Calculated properties

MoWO6 (space group P4/nmm), (110)-plane biaxial strain: -0.5%
functional: DFT (PBEsol)
perpendicular strain ε_⊥ along the (110) normal: 0.115 %

B2NAs (space group P-4m2), (110)-plane biaxial strain: +1%
functional: r2SCAN meta-GGA
perpendicular strain ε_⊥ along the (110) normal: -0.478 %

CsMn2P2 (space group I4/mmm), -0.75% biaxial strain in the (110) plane
functional: DFT (PBE)
perpendicular strain ε_⊥ along the (110) normal: 0.236 %

VTiO4 (space group I-4m2), (110)-plane biaxial strain: +2.4%
functional: DFT (PBEsol)
perpendicular strain ε_⊥ along the (110) normal: -2.522 %

WZrTe8 (space group P422), (110)-plane biaxial strain: +2%
functional: DFT (PBEsol)
perpendicular strain ε_⊥ along the (110) normal: -0.858 %

MnSe (space group I-4m2), (110)-plane biaxial strain: +2%
functional: DFT-LDA
perpendicular strain ε_⊥ along the (110) normal: -3.111 %

LaRu2P2 (space group I4/mmm), +2.4% biaxial strain in the (110) plane
functional: r2SCAN meta-GGA
perpendicular strain ε_⊥ along the (110) normal: -0.925 %

MoTaN (space group P4/nmm), (110)-plane biaxial strain: -1.5%
functional: r2SCAN meta-GGA
perpendicular strain ε_⊥ along the (110) normal: 0.842 %

SnTiBa2O6 (space group P4/mmm), (110)-plane biaxial strain: +1%
functional: r2SCAN meta-GGA
perpendicular strain ε_⊥ along the (110) normal: -0.660 %

ZrNbO4 (space group P-4m2), (110)-plane biaxial strain: -1.5%
functional: DFT (PBE)
perpendicular strain ε_⊥ along the (110) normal: 0.830 %

Al4Cu3Ni (space group P4/mmm), (110)-plane biaxial strain: +0.75%
functional: DFT (PBEsol)
perpendicular strain ε_⊥ along the (110) normal: -0.568 %

stannite SnCoCu2Se4, (110)-plane biaxial strain: +2.4%
functional: DFT (PBEsol)
perpendicular strain ε_⊥ along the (110) normal: -2.405 %

alpha-Ta5Si3, (110)-plane biaxial strain: +0.5%
functional: r2SCAN meta-GGA
perpendicular strain ε_⊥ along the (110) normal: -0.345 %

Bi2O2Se (space group I4/mmm), (110)-plane biaxial strain: +1.6%
functional: DFT (PBEsol)
perpendicular strain ε_⊥ along the (110) normal: -0.892 %

Ti2PbSrO6 (space group I-42m), (110)-plane biaxial strain: +0.75%
functional: DFT (PBE)
perpendicular strain ε_⊥ along the (110) normal: -0.563 %

K2HF (space group P4/mmm), (110)-plane biaxial strain: +2%
functional: DFT (PBEsol)
perpendicular strain ε_⊥ along the (110) normal: -0.819 %

Hf2ZrNbO8 (space group P-4m2), +1% biaxial strain in the (110) plane
functional: DFT (PBEsol)
perpendicular strain ε_⊥ along the (110) normal: -0.495 %

Pb3Na (space group P4/mmm), (110)-plane biaxial strain: -0.75%
functional: r2SCAN meta-GGA
perpendicular strain ε_⊥ along the (110) normal: 1.199 %

ZnCu2O4 (space group I4_1/amd), (110)-plane biaxial strain: +1%
functional: DFT (PBE)
perpendicular strain ε_⊥ along the (110) normal: -0.996 %

TaTiBa2O6 (space group P4/mmm), (110)-plane biaxial strain: -3%
functional: DFT (PBEsol)
perpendicular strain ε_⊥ along the (110) normal: 2.110 %

Ru2PbSrO6 (space group I-42m), (110)-plane biaxial strain: +0.5%
functional: DFT (PBEsol)
perpendicular strain ε_⊥ along the (110) normal: -0.420 %

CoNiAl2 (space group P4/mmm), -1.2% biaxial strain in the (110) plane
functional: DFT (PBE)
perpendicular strain ε_⊥ along the (110) normal: 1.790 %

Ge3C (space group P-4m2), (110)-plane biaxial strain: +1.2%
functional: DFT (PBEsol)
perpendicular strain ε_⊥ along the (110) normal: -0.950 %

AuPd6Mg (space group P4/mmm), (110)-plane biaxial strain: +1.5%
functional: DFT (PBEsol)
perpendicular strain ε_⊥ along the (110) normal: -1.333 %

rutile TiO2, (110)-plane biaxial strain: +1.5%
functional: DFT-LDA
perpendicular strain ε_⊥ along the (110) normal: -0.551 %

PbCsBr2Cl (space group P4/mmm), (110)-plane biaxial strain: +1%
functional: DFT-LDA
perpendicular strain ε_⊥ along the (110) normal: -1.051 %

Zn2SSe (space group P-4m2), -1.5% biaxial strain in the (110) plane
functional: DFT (PBE)
perpendicular strain ε_⊥ along the (110) normal: 1.702 %

NiPdBaAs2 (space group I-4m2), (110)-plane biaxial strain: +0.5%
functional: DFT (PBEsol)
perpendicular strain ε_⊥ along the (110) normal: -0.540 %

alpha-VSr2O4, (110)-plane biaxial strain: -1.5%
functional: r2SCAN meta-GGA
perpendicular strain ε_⊥ along the (110) normal: 1.059 %

TiZrBa2O6 (space group P4/mmm), (110)-plane biaxial strain: -1%
functional: r2SCAN meta-GGA
perpendicular strain ε_⊥ along the (110) normal: 0.633 %

Y2O3 (space group P-421c), +0.8% biaxial strain in the (110) plane
functional: r2SCAN meta-GGA
perpendicular strain ε_⊥ along the (110) normal: -0.558 %

ZrHfO4 (space group P-4m2), (110)-plane biaxial strain: -0.5%
functional: DFT (PBE)
perpendicular strain ε_⊥ along the (110) normal: 0.197 %